First-principles data

Compound	Symmetry	Functional	Result
Na3FeS3	P2_1/c, monoclinic	r2SCAN meta-GGA	maximum integrated spin magnetization within an atomic sphere 3.45 μ_B; energy by which the best altermagnetic configuration is favored over the best non-altermagnetic one -177 meV per magnetic atom
La3Os2O10	C2/m, monoclinic	r2SCAN meta-GGA	maximum integrated spin magnetization within an atomic sphere 0.67 μ_B
Rb2TcBr5F	I4mm, tetragonal	r2SCAN+rVV10	maximum integrated spin magnetization within an atomic sphere 1.62 μ_B
Co2P3O10	C2/c, monoclinic	r2SCAN+U	maximum integrated spin magnetization within an atomic sphere 2.76 μ_B; average spin splitting within 1 eV below the valence band maximum 0.017 eV; mean spin-splitting energy over the first 1 eV of the unoccupied bands 0.011 eV; energy by which the best altermagnetic configuration is favored over the best non-altermagnetic one 0.0 meV per magnetic atom
Y3Fe7Si2	R-3m, rhombohedral	r2SCAN meta-GGA	maximum integrated spin magnetization within an atomic sphere 2.71 μ_B
La2Co3CuGe4	P-4m2, tetragonal	r2SCAN meta-GGA	maximum integrated spin magnetization within an atomic sphere 1.64 μ_B
NiTaO(PO4)2	Pnma	r2SCAN+U	maximum integrated spin magnetization within an atomic sphere 1.81 μ_B; average spin splitting within 1 eV below the valence band maximum 0.008 eV; mean spin-splitting energy over the first 1 eV of the unoccupied bands 0.00 eV; energy by which the best altermagnetic configuration is favored over the best non-altermagnetic one 0.5 meV per magnetic atom
AgBi2IrO8	Cmmm	r2SCAN meta-GGA	maximum integrated spin magnetization within an atomic sphere 0.68 μ_B